DFT (PBEsol) run on TaFe4Al3 in P4/mmm, (110) surface, 4.1 Å film finished: work function = 4.53 eV
DFT (r2SCAN) run on Ir3MgY3Zn2 in Amm2, orthorhombic, (010) surface, thickness t = 18.3 Å finished: mean distance to the nearest neighbour = 2.710 Å, distance between the film's outermost nuclei = 17.15 Å, shortest distance between two atoms = 2.558 Å
SG4 run on Al4LaNb2 in I4/mmm, tetragonal, (100) surface, thickness t = 7.0 Å (remark: doubtful: it includes the strain energy of another functional's geometry) finished: surface energy = 1.81 J/m2
DFT (PBEsol) run on As6BaSr8 in R-3, rhombohedral, neutral missing Sr atom (12-fold site), 30 atoms per supercell finished: mean outward shift of the defect site's first shell of neighbours = -0.093 Å, largest shift of a host atom = 0.438 Å